DFT results

Within LAK on r²SCAN geometries, an O atom (bonded to 2 In and 2 Ga at 1.87 to 2.26 Å) in amorphous InGaZnO4 (defect-free, quenched sample 8) (remark: such values missed their lab check; a learned potential made the glass) is found to have a ¹⁷O quadrupole coupling C_Q (eQV_zz/h) of 1.57 MHz.